Calculated properties

According to PBEsol ΔSCF on r²SCAN+rVV10 geometries, a surface Zr atom (bonded to 7 O, and to Cl of the adsorbate; 1.4 Å below the adsorbate-free surface's top heavy atom) beside the adsorbed product of the step HfCl3* → HfCl2* + Cl* (earlier: HfCl4 dissociates at its bond to Cl) on bare monoclinic ZrO2(-111) (coverage 0.75 per nm²) (remark: its lab check passed, but had no case like this; the product may have lower forms; less sure for a transition metal in a compound) has a XPS chemical shift of Zr 3d5/2 from the substrate component of -0.02 eV.